PW91 run on rhombohedral Sn2SeS3 (R-3m) (remark: doubtful: it includes the strain energy of another functional's geometry) finished: mixing enthalpy with respect to Fd-3m SnS2 and Fd-3m SnSe2 = 2.022 meV per atom
PET-OMat-S (machine-learned potential) run on orthorhombic SnSeS (Imma) finished: mixing enthalpy with respect to Fd-3m SnS2 and Fd-3m SnSe2 = 5.455 meV per atom